[PBEsol ΔSCF on r2SCAN+rVV10 geometries] clean Cu(111) surface, Cl atom (bonded to 3 Cu of the surface; one of 2 alike) of the adsorbed product of the step WCl4* → WCl3* + Cl* (earlier: WCl5 dissociates at its bond to Cl), areal coverage of 1.14 per square nanometer (remark: its lab check passed, but had no case like this; the product may have lower forms): Cl 2p3/2 core-level binding energy (CLBE, Fermi-level reference, aligned to one measured peak) = 198.37 eV
[HSE06 on r2SCAN geometries] ZnO (P63mc) at a doping level of 2.6×10²¹ cm⁻³ (6.25% substitution of Zn by Ti), neutral dopants in periodic images, cell of undoped host at r2SCAN, C_s, no SOC (remark: not checked against measurements; another form is close in energy, and other methods may prefer it; unreliable, as the coarse k-mesh may polarize the carriers falsely): exchange splitting of the valence band maximum (minority minus majority spin) = 0.012 eV, minority-spin CBM minus majority-spin CBM = 0.100 eV
[r2SCAN-D4/SMD//B3LYP-D4] HF attack on a SiH2(GeH3)-GeH3 cluster representing SiGe with Si–Ge bond rupture in aqueous medium, associative pathway, 2 additional explicit waters, etchant concentration 1 mol/L (remark: this method missed its lab check; ωB97M-V's barriers for Ge and SiGe are far above those from measured etch rates): activation free energy at 25 °C (largest rise from the reactants or any earlier minimum) = 100.3 kJ/mol, log10 of the Eyring rate constant per bond (s⁻¹) at 25 °C and 1 M etchant = -4.8
[HSE06 hybrid DFT] h-boron nitride (P6_3/mmc), N-on-B antisite defect (NB), spin state with total moment 1 μB for defect charge +1 and 0 μB for defect charge 0 (remark: such values missed their lab check): emission bandwidth at 0 K for hole capture by a center of charge 0 = 0.65 eV